compound; space group; functional; remark; result
ZnGa2Se2Te2; P1; DFT (PBEsol); -; "hole mass (harmonic mean over directions) 0.226 m_e; shear modulus (Hill average) 23.05 GPa; Young's modulus (Hill average) 57.44 GPa; highest zone-centre vibration of the computed cell 237.2 cm⁻¹; Poisson's ratio (Hill average) 0.246; longitudinal speed of sound in a polycrystal 3.522 km/s"
MgGa2As2O7; R32; DFT (r2SCAN); -; hole mass (harmonic mean over directions) 2.437 m_e
Zn4Se3Te; Cm; PBEsol+D3; -; "hole mass (harmonic mean over directions) 0.280 m_e; shear modulus (Hill average) 22.32 GPa; Young's modulus (Hill average) 60.56 GPa; Poisson's ratio (Hill average) 0.357; longitudinal speed of sound in a polycrystal 4.219 km/s"
InAl4P3As2; R3m; DFT (PBEsol); -; "hole mass (harmonic mean over directions) 0.311 m_e; shear modulus (Hill average) 39.77 GPa; Young's modulus (Hill average) 101.7 GPa; elastic constant C11 137.2 GPa; elastic constant C12 50.08 GPa"
BeZnS2 (beryllium zinc sulfide); Pmn21; DFT-LDA; doubtful; hole mass (harmonic mean over directions) 0.686 m_e
Fr2AsCl5; I4mm; TASK; doubtful; hole mass (harmonic mean over directions) 3.799 m_e
Ag2SiS2Te; Imm2; DFT (PBEsol); -; "hole mass (harmonic mean over directions) 0.231 m_e; shear modulus (Hill average) 16.70 GPa; Young's modulus (Hill average) 45.88 GPa; Poisson's ratio (Hill average) 0.374; longitudinal speed of sound in a polycrystal 4.023 km/s"
Sr2MnMgO2Se2; Cm; DFT (PBEsol); doubtful; hole mass (harmonic mean over directions) 3.894 m_e
SrCaCdI6; P312; r2SCAN+D4; -; "hole mass (harmonic mean over directions) 0.815 m_e; energy of mixing from Ca2CdI6 and Sr2CdI6 in the P-31m structure 1.565 meV/atom"
magnesium gallate; Cmcm; WC; doubtful; hole mass (harmonic mean over directions) 1.549 m_e
Cs2BaMg2S4; C2/m; r2SCAN+D3(BJ)-ATM; doubtful; hole mass (harmonic mean over directions) 1.312 m_e
YLuInF7 (yttrium lutetium indium fluoride); Amm2; BEEF-vdW; -; hole mass (harmonic mean over directions) 4.201 m_e
CoNbO3 (cobalt niobium oxide); R-3; r2SCAN+rVV10; not the ground state; "hole mass (harmonic mean over directions) 2.838 m_e; largest spin moment on one atom 2.112 μB"
HfZr2SSe5; Cm; SCAN; -; hole mass (harmonic mean over directions) 0.300 m_e
CuCdGaS3 (copper cadmium gallium sulfide); Cm; hybrid DFT (HSE06); doubtful; hole mass (harmonic mean over directions) 0.487 m_e
BaSrW2O8; I-4m2; LDA+U; doubtful; hole mass (harmonic mean over directions) 2.199 m_e
NaBTiO4; I-4; EV93; doubtful; hole mass (harmonic mean over directions) 3.423 m_e
Cu2SnCl6; R3; TASK; doubtful; hole mass (harmonic mean over directions) 4.068 m_e
HgGaAlTeS2Se; P1; TASK; doubtful; hole mass (harmonic mean over directions) 0.484 m_e
Y2Cu2Te3S; Cm; hybrid DFT (HSE06); -; "hole mass (harmonic mean over directions) 0.268 m_e; energy of mixing from YCuS2 and YCuTe2 in the P3m1 structure 50.97 meV/atom"
Li2LaAlO4; I-42m; mBJ; doubtful; hole mass (harmonic mean over directions) 3.140 m_e
Li3GaI4 (lithium gallium iodide); I4/mmm; DFT (PBEsol); -; "hole mass (harmonic mean over directions) 0.215 m_e; shear modulus (Hill average) 12.90 GPa; Young's modulus (Hill average) 32.23 GPa; elastic constant C11 46.42 GPa; elastic constant C12 6.52 GPa; elastic constant C13 9.70 GPa"
PbBiF5 (lead bismuth fluoride); C2/c; PBEsol+D3(BJ); doubtful; hole mass (harmonic mean over directions) 0.591 m_e
K2NaYI6 (potassium sodium yttrium iodide); R3; DFT (r2SCAN); -; hole mass (harmonic mean over directions) 0.905 m_e
FrLi3S2 (francium lithium sulfide); P-3m1; DFT (r2SCAN); -; hole mass (harmonic mean over directions) 2.973 m_e
YSi2NbO8; I-4m2; DFT (r2SCAN); -; "hole mass (harmonic mean over directions) 2.491 m_e; shear modulus (Hill average) 99.36 GPa; Young's modulus (Hill average) 258.0 GPa; elastic constant C11 399.0 GPa; elastic constant C12 58.54 GPa"
Rb3NbSe3Te; R3m; r2SCAN+D3(BJ); -; hole mass (harmonic mean over directions) 1.533 m_e
RbLaSSe; R3m; DFT (r2SCAN); -; hole mass (harmonic mean over directions) 0.795 m_e
B5N2P2As; I-4m2; GFN1-xTB (tight binding); -; "hole mass (harmonic mean over directions) 0.355 m_e; shear modulus (Hill average) 163.4 GPa; Young's modulus (Hill average) 389.4 GPa; elastic constant C11 453.9 GPa; elastic constant C12 47.42 GPa"
Cd3BeS3Te; P3m1; DFT (r2SCAN); doubtful: the gap is so narrow that the bands may be inverted; hole mass (harmonic mean over directions) 0.271 m_e
PbSc2HfO6 (lead scandium hafnium oxide); R3; vdW-DF3-opt2; -; hole mass (harmonic mean over directions) 8.293 m_e
Sr2CN2F2; P-3m1; optPBE-vdW; doubtful; hole mass (harmonic mean over directions) 6.206 m_e